Simulation summary

tetragonal AsGe$_{5}$La$_{8}$ (space group I$\bar{4}$) | HSE03 | electronic density of states near the Fermi level (within about 0.4 eV) 0.566 states/eV per atom